Calculated properties

Calculations on AlGaAg3 in Cmcm with r²SCAN yield an interband ε2 (0.5 eV) of 88, an interband ε2 (0.75 eV) of 67, an interband ε2 (1 eV) of 57, an interband ε2 (1.25 eV) of 41, an interband ε2 (1.5 eV) of 35 and an interband ε2 (2 eV) of 19. Calculations on InPd15Y4 in P4/mmm with r²SCAN yield an interband ε2 (0.5 eV) of 59, an interband ε2 (0.75 eV) of 23, an interband ε2 (1 eV) of 15, an interband ε2 (1.25 eV) of 12, an interband ε2 (1.5 eV) of 13 and an interband ε2 (2 eV) of 19. Calculations on Cu2Ni2Mg7 in C2/m with r²SCAN yield an interband ε2 (3 eV) of 8.1 and an interband ε2 (5 eV) of 2.9. With r²SCAN, we obtain for Co6MgGe6 in Immm an interband ε2 (0.5 eV) of 27, an interband ε2 (0.75 eV) of 16, an interband ε2 (1 eV) of 19, an interband ε2 (1.25 eV) of 24, an interband ε2 (1.5 eV) of 19 and an interband ε2 (2 eV) of 13. With r²SCAN, we obtain for VW2MnB4 in Pmm2 an interband ε2 (0.5 eV) of 62, an interband ε2 (0.75 eV) of 39, an interband ε2 (1 eV) of 42, an interband ε2 (1.25 eV) of 38, an interband ε2 (1.5 eV) of 29 and an interband ε2 (2 eV) of 22. With r²SCAN, we obtain for Pt2Mg2Ca in P4/mbm an interband ε2 (0.5 eV) of 45, an interband ε2 (0.75 eV) of 31, an interband ε2 (1 eV) of 19, an interband ε2 (1.25 eV) of 21, an interband ε2 (1.5 eV) of 24 and an interband ε2 (2 eV) of 12. Calculations on L21 FeRu2Si with r²SCAN yield an interband ε2 (3 eV) of 23 and an interband ε2 (5 eV) of 9.5. Calculations on AlNbTa14 in Cmmm with r²SCAN yield an interband ε2 (3 eV) of 15 and an interband ε2 (5 eV) of 14.